Computed values

Within HISS, interstitial hydrogen near the interface between GeO2 and Ge(001) (0.1 Å into the Ge from interface 2, bonded to 1 O at charge +1, bonded to 1 O at charge -1) (remark: one site in one model; a metastable level in HSE06; the H stays a proton, with its electrons on the stack's own atoms; the same calculation in HSE06 missed its lab check) is found to have an E(0/-1) − EV, with EV of Ge of 0.37 eV. Within r²SCAN, Au on Ga's site in β-Ga2O3 (C2/m) (octahedral Ga site, neutral) is found to have a distance between Au and its nearest O neighbour of 2.00 Å, a k_stretch(Au–O) for the nearest O of 14.5 eV/Å², a 2nd shortest Au-O interatomic distance around Au of 2.02 Å, a radial Au–O force constant kr (2nd closest neighbouring O atom) of 13.6 eV/Å², a d(Au–O) for the 3rd nearest O atom of 2.02 Å and a spring constant for stretching between gold and the 3rd closest oxygen atom of 12.5 eV/Å². Within r²SCAN+rVV10, SiH3(NMe2) adsorbed on Si(100)-(2×1), with one Br on each dimer atom (molecular adsorption, coverage 0.85 nm⁻²) is found to have a nearest nonbonded approach of adsorbate N to surface Br of 3.08 Å and a largest adsorption-induced change in Si-H bond length of 0.011 Å. Within r²SCAN+rVV10, the P21/c monoclinic phase of ZrO2 with Mg dopants on 6.25% of cation sites and Mo co-dopants on 6.25% (cell and ions relaxed to zero stress, single Zr28Mg2Mo2O64 SQS cell) (remark: not checked against measurements) is found to have a minimum pseudocubic lattice parameter of 5.106 Å, a second-longest pseudocubic lattice parameter of 5.205 Å and a maximum pseudocubic lattice parameter of 5.273 Å. Within r²SCAN ΔSCF on r²SCAN+rVV10 geometries, a C atom (in C6H16HfN2; bonded to 3 H and C; 0.6 Å below the adsorbate-free surface's top heavy atom) of the adsorbed product of the step O-H* + O-Hf(NEtMe)3* → (O)2Hf(NEtMe)2* + HNEtMe (earlier: Hf(NEtMe)4 binds at O-H and loses NEtMe as HNEtMe) on amorphous InGaZnO4 with a surface OH density of 6.9 nm⁻² (0.86 nm⁻² coverage) (remark: not checked against measurements; one small patch, and a learned potential made the glass; the surface is metastable, as it has a lower form; the product may have lower forms) is found to have a C 1s binding energy shift relative to C bonded to 3 H and one C in gas-phase Hf(NEtMe)4 of -0.53 eV, an initial-state contribution to the C 1s core-level shift relative to C bonded to 3 H and C in gaseous Hf(NEtMe)4 of 0.58 eV and a final-state (screening) contribution to the C 1s core-level shift relative to C bonded to 3 H and C in gaseous Hf(NEtMe)4 of -1.11 eV. gaseous (SiMe2OMe)2O (name: 1,3-dimethoxytetramethyldisiloxane) was studied in binary-encounter-Bethe (BEB) theory on G0W0 levels//ωB97X-D3(BJ) (remark: not checked against measurements), where its electron energy E_max at peak ionization cross section equals 76 eV. Within r²SCAN, an In atom (bonded to 5 O; 3.53 Å from the defect) at an O vacancy holding two H (charge +2; as one H on metal and a hydroxyl; the missing O was bonded to 3 Ga; nearest metals Ga at 1.9 Å, Ga at 2.0 Å, Ga at 2.4 Å, In at 3.3 Å and Ga at 3.3 Å) in amorphous In-Ga-O with In:Ga = 1:1 (remark: such values missed their lab check, which had only other elements; a learned potential made the glass; the sign means little, as η is near 1) is found to have a nuclear quadrupole interaction constant C_Q(¹¹⁵In) of -235 MHz and a quadrupolar asymmetry parameter ηQ of 0.99. the fifth transition state in the aqueous cleavage of the Si-P bond of SiF3-PH2 (a cluster model of phosphorus-doped silicon) by water (3 further explicit waters, in pure water, associative path; at this point: Si-P breaks and H transfer) was studied in ωB97M-V/SMD//B3LYP-D4, where its Wiberg bond order (WBO) of the silicon–phosphorus bond to the leaving group equals 0.23, its intrinsic atomic orbital (IAO) charge on the Si center equals 1.95 e and its IAO partial charge of the leaving phosphorus atom equals 0.14 e. a shorted capacitor of tetragonal (P4mm) PbZr0.5Ti0.5O3 (001) between Pd(001) electrodes (17 cation planes thick, ending in (Zr,Ti)O2, ordered alloy, fcc Pd strained to fit the film, abrupt single-domain model) was studied in r²SCAN+rVV10 (remark: this method missed its lab check; sensitive to spin; includes any change in the interface's bonding), where its Φn(P away from electrode) − Φn(P toward electrode) equals 1.18 eV and its effective screening length λ_eff equals 0.070 Å. the reaction SiCl4* → SiCl3* + Cl* on Si-terminated Mo3Si(110) precovered with 3.0 CO per nm² (1.35 nm² cell) was studied in RPBE//rev-vdW-DF2 (remark: DFT didn't follow the whole path; the clean surface's value is doubtful), where its ΔETS relative to the clean surface (gas-phase reference for both) equals 0.08 eV. The Hg_Ge defect in rutile GeO2 (total magnetic moment 2 μB for q = 0 and 1 μB for q = -1) was studied in r²SCAN (remark: such values missed their lab check), where its relaxation energy in charge state 0, from the equilibrium geometry of charge state -1 equals 0.72 eV, its Huang–Rhys S of the final charge state 0 after a vertical transition at the geometry of charge state -1 equals 10, its effective vibrational energy ħΩ of the charge 0 state along the 0/-1 configuration coordinate equals 61 meV, its relaxation energy in charge state -1, from the equilibrium geometry of charge state 0 equals 0.77 eV, its Huang–Rhys S of the final charge state -1 after a vertical transition at the geometry of charge state 0 equals 10 and its effective vibrational energy ħΩ of the charge -1 state along the 0/-1 configuration coordinate equals 65 meV. Within r²SCAN, a Zn atom (bonded to 5 O; 3.70 Å from the defect) at an O vacancy with one H 2.1 Å away (charge -1; as H on metal; the missing O was bonded to 2 In and 1 Ga; the metals nearest to the vacant site are Ga at 1.5 Å, In at 1.7 Å, In at 2.3 Å, Ga at 3.8 Å and In at 3.9 Å) in amorphous InGaZnO_x (In/Ga/Zn molar ratio 2/1/1) (remark: such values missed their lab check; a learned potential made the glass; metals trap two of the electrons, and in HSE06 such forms are almost never as stable as charge +1) is found to have a QCC C_Q for Zn-67 of -10.5 MHz and a quadrupolar asymmetry parameter ηQ of 0.75. gaseous RuMeF3 (name: trifluoro(methyl)ruthenium) was studied in G0W0@ωB97X-D3(BJ)//ωB97X-D3(BJ) (remark: not checked against measurements; a ground state's spin is unsure), where its BE of occupied level 7 (levels counted from the highest, degeneracies grouped) equals 13.6 eV, its BE of occupied level 8 (levels counted from the highest, degeneracies grouped) equals 14.2 eV, its BE of occupied level 9 (levels counted from the highest, degeneracies grouped) equals 14.3 eV, its BE of occupied level 10 (levels counted from the highest, degeneracies grouped) equals 14.3 eV, its BE of occupied level 11 (levels counted from the highest, degeneracies grouped) equals 14.7 eV and its BE of occupied level 12 (levels counted from the highest, degeneracies grouped) equals 15.0 eV. Those unreacted O-H bonds that were held in place (2 per cell) around the step O-H* + HfCl4 → O-HfCl3* + HCl on hydroxylated α-Al2O3(1-102) surface with 4.1 terminal and 4.1 bridging OH groups per nm² (A_cell = 1.2 nm²) was studied in finite-field PBEsol (remark: not checked against measurements; each bond is taken as a local mode), where its total infrared stretching intensity before the reaction step, polarised perpendicular to the surface equals 194 km/mol. the reaction CO* → C* + O* on Al-terminated RuAl(100) precovered with 11.2 CO per nm² (lateral cell area: 1.07 nm²) was studied in harmonic transition-state theory on rev-vdW-DF2 (remark: this method missed its lab check on clean surfaces' barriers; an adsorbed state may be short-lived; the layer rearranges into a higher form than its reference, and a lower one may exist; the surface itself rearranges), where its lg(k_rev/s⁻¹) at 300 °C, site-normalised, unit coverages equals 0.2. Within PBEsol on r²SCAN geometries, the Au_Al defect in cubic PtAl2 (#225) (chemical potentials bounded by the elemental phases or spontaneous vacancy formation, competing compounds not considered) (remark: not checked against measurements) is found to have a solution energy of Au under Pt-rich conditions, relative to bulk Au of 0.00 eV and a solution energy of Au under Al-rich conditions, relative to bulk Au of 1.30 eV. The K_i defect in cubic Ga7AlAs8 (#216) (ordered alloy, at the chemical-potential limit that minimizes the defect formation energy, μ_K = -0.83 eV referenced to the element) was studied in r²SCAN with HSE06 band edges (remark: a lower state may be missing; not checked against measurements), where its defect formation energy of the +1 charge state for EF at the valence band edge equals 2.51 eV and its formation energy (EF = Eg/2) equals 3.25 eV. Within r²SCAN, a Zn atom (bonded to 5 O; to 6 O without the defect; 2.97 Å from the defect) at an O vacancy with one H 2.5 Å away (charge -1; as H on metal; the missing O was bonded to 2 Ga and 2 Zn; the metals nearest to the vacant site are Zn at 1.6 Å, Ga at 2.1 Å, Ga at 2.2 Å, Zn at 2.4 Å and Ga at 3.6 Å) in amorphous Ga-Zn-O with Ga:Zn = 2:1 (remark: not checked against measurements; a learned potential made the glass; metals trap two of the electrons; without the cell's charged background, about 0.2 eV higher per unit of positive charge; with the core hole its sign may differ) is found to have an initial-state zinc 1s core-electron binding energy minus its mean value in the film without defects of 0.15 eV and an initial-state Zn 1s core-level binding energy shift relative to the same atom in the defect-free structure of 0.12 eV. Within r²SCAN+rVV10, calcium-doped Hf0.25Zr0.75O2 in the polar Pca2_1 phase, Ca on 3.12% of cation sites with compensating V_O on 1.56% of O sites (mechanically free, single SQS configuration Zr24Hf7CaO63, uniform polarization flip, spacer layers turn polar and polar layers turn into spacers) is found to have a V/N_cation at the transition state of 33.95 Å³ and a theoretical band gap (at the transition state) of 4.20 eV. Pd on Ti's site in tetragonal SrTiO3 (I4/mcm) (net spin 0 μB at charge 0 and 1 μB at charge -1) was studied in r²SCAN + one-dimensional multiphonon theory with HSE06 coupling (remark: depends on the cell's size; may include a distortion of the host itself; other routes probably dominate; such values missed their lab check badly, and real capture can be far faster), where its hole trapping cross-section at room temperature, direct multiphonon mechanism, trap charge -1 before capture equals 2.7e-18 cm². Within ωB97M-V/SMD//B3LYP-D4, the fourth intermediate in the aqueous cleavage of the Si-N bond of Si(NH2)2(OH)-NH2 (a cluster model of silicon nitride) by HF with HCl (3 further explicit waters, etchant at 1 mol/L, its parts already together, associative path; at this point: adduct) is found to have a Wiberg bond order (WBO) of the silicon–nitrogen bond to the leaving group of 0.47, an intrinsic atomic orbital (IAO) charge on the Si center of 1.82 e, an IAO partial charge of the leaving nitrogen atom of -0.76 e and a Wiberg bond index of the newly formed Si–F bond of 0.48. the sublimation 1/2 Ga2(C3H7S)6(s) → GaC9H21S3(g) (C3H7S has SMILES CC(C)[S-]) (molecular crystal (P-1, 1 f.u. per primitive cell), hypothetical Al-analogue packing, disordered crystal modelled with a single ordered arrangement) was studied in rev-vdW-DF2 (remark: this method missed its lab check on differences between like compounds; probably too high, as the crystal has no thermal expansion or disorder), where its solid-to-vapor entropy change at 1 bar and 298 K equals 260 J/(mol K). Within r²SCAN+rVV10, a free-standing (-111) slab of monoclinic (P21/c) ZrO2 with 6 cation layers (adsorbate-free, 2 Lu substituted for Zr and 1 O removed per 44 Å² cell, Lu one cation layer below the outermost) (remark: not checked against measurements; includes a move of the O vacancy to the surface) is found to have an average effective coordination number of Lu of 6.7, a mean distance from Lu to its bonded neighbours of 2.230 Å, an average Bader effective charge of Lu of 2.12 e, a shortest interatomic distance d(Lu–Lu) of 3.40 Å, a shortest Lu–V_O distance of 4.72 Å and an average change in host bond vectors far from the dopant sites of 0.06 Å. The Al_Si–N_O center in sinoite (Si2N2O) (charge 0, spin 1, about C1 symmetry, nucleus: O with 2 Si at 1.62 to 1.63 Å, 5.16 Å from the atom with the most spin) was studied in HSE, where its ¹⁷O isotropic hyperfine coupling constant equals -1.23 MHz, its anisotropic ¹⁷O hyperfine coupling constant b (A∥ = a + 2b) equals -0.25 MHz, its nuclear quadrupole coupling constant of ¹⁷O equals -5.29 MHz, its electric field gradient asymmetry parameter equals 0.05, its Voronoi spin population of the atom equals 0.002 electrons and its p-orbital spin population in the atom's PAW sphere equals 0.002 electrons. Within HSE, the Li_Zn–Mg_Zn center in B4 ZnO (charge 0, spin 1/2, about Cs symmetry, nucleus: Zn with 4 O at 1.94 to 2.01 Å, 2.01 Å from the atom with the most spin, mean of 2 alike) (remark: the isotropic part lacks core polarization) is found to have an isotropic hyperfine coupling constant of ⁶⁷Zn of -20.8 MHz and an axial hyperfine parameter b(⁶⁷Zn) (where A∥ = a + 2b) of -2.11 MHz. Within r²SCAN with a full core hole, an O atom (of a hydroxyl; neighbours Zn at 1.87 Å (which has 4 O), Zn at 1.93 Å (4 O); H at 0.972 Å; 0.97 Å from the defect) at interstitial H (charge +1; as a hydroxyl; nearest metals Zn at 2.4 Å, Zn at 2.5 Å, Ga at 2.6 Å, Zn at 2.7 Å and Ga at 3.4 Å) in amorphous Ga-Zn oxide (Ga:Zn = 1:2) (1 eV broadening, energy scale calibrated to ZnO's measured peak) (remark: not checked against measurements; a learned potential made the glass; includes a lasting rearrangement of the glass) is found to have a σ_peak of the O K-edge absorption (single peak) of 1.51 Mb. Within r²SCAN, InAs (F-43m) at a substitutional Hg doping level of 5.6×10²⁰ cm⁻³ (In-site dopant fraction x = 3.12%) (ordered neutral dopants, r2SCAN+rVV10 lattice parameters of the pristine host, spin-orbit coupling neglected) (remark: the same calculation in HSE06 missed its lab check) is found to have a theoretical change in Eg on adding as many holes to the undoped host in jellium of 0.010 eV, an absorption-edge upshift ΔE (undoped host + jellium, same hole concentration p) of 0.405 eV, a hole optical mass in the jellium-doped pure host at equal carrier density of 0.476 mₑ and a bare plasma energy of the undoped host with the same number of holes in jellium of 1.27 eV. Within LC-ωPBE-D3(BJ)/SMD//B3LYP-D4, H3O⁺-mediated Si–O bond hydrolysis in SiF3–OSiH3 (SiO2 cluster model) in aqueous solution (1 M etchant, no further explicit water, associative path) (remark: this method missed its lab check; with so few waters the barrier may be far off) is found to have an effective activation Gibbs energy at 25 °C (maximum rise above the lowest preceding minimum, reactants included) of 113.3 kJ/mol and a base-10 logarithm of the per-bond Eyring rate in s⁻¹ at 25 °C and an etchant concentration of 1 mol L⁻¹ of -7.1. Within transition-state theory on HSE06-D3(BJ)//r²SCAN+rVV10 with a CCSD(T) cluster correction, the etch step (*N)2(*NH)Si(OH) + HF(g) + HF(g) → (*N)(*NH)SiF(OH) + *NH + HF(g) (HF breaking the Si-N back bond (to *N), with a second HF as the proton's relay) on OH/NH-terminated β-Si3N4(0001) (6.0 OH/nm², 6.0 NH/nm²) (1.50 nm² slab model) (remark: r2SCAN+rVV10 missed its lab check on barriers; a higher saddle may lie on the way; the saddle may be that of another motion; the surface is metastable, as it has a lower form) is found to have a log10 of the rate constant in s⁻¹ for reaction from the adsorbed state at 25 °C of -11.1, a log10 of the rate constant in s⁻¹ for reaction from the adsorbed state at 250 °C of -1.0 and a log10 of the rate constant in s⁻¹ for reaction from the adsorbed state at 600 °C of 4.3. The Sr_Hf–Sr_Hf center in polar orthorhombic HfO2 (#29) (charge 0, spin 1, about C1 symmetry, nucleus: Hf with 7 O at 2.02 to 2.27 Å, 4.01 Å from the atom with the most spin) was studied in HSE (remark: the electron may be partly the host's own; the isotropic part lacks core polarization), where its smallest-magnitude principal value of the ¹⁷⁷Hf hyperfine tensor equals 9.45 MHz, its ¹⁷⁷Hf principal hyperfine coupling constant (middle by magnitude) equals 9.60 MHz and its ¹⁷⁷Hf HFC principal value Aii (greatest in magnitude) equals 18.3 MHz. Bi on Nb's site in Nb2N (P-31m) (rich limits set by the pure elements or spontaneous vacancies, ignoring other compounds) was studied in PBEsol on r²SCAN geometries (remark: not checked against measurements), where its solution energy of Bi under Nb-rich conditions, relative to bulk Bi equals 4.69 eV and its solution energy of Bi under N-rich conditions, relative to bulk Bi equals 3.08 eV. The recoil ejection of P from the surface of adsorbate-free InP(110) (initial kinetic energy 7.278 eV on the P atom 0.01 Å beneath the highest atom (P-In bonds to the surface: 3), velocity 25° from the outward normal at a random open azimuth, 1.47 nm² cell, 0 K, one trajectory) was studied in r²SCAN molecular dynamics, where its restoring force on P at 109.46 fs equals 0.51 eV/Å.